tetragonal AgCu3Ca4Te4F4 in I-42m; PBEsol; heat of formation: -1.87 eV per atom
tetragonal NpAsS in P4/nmm; PET-OMat-S (machine-learned potential); cell volume per atom: 20.1 Å³/atom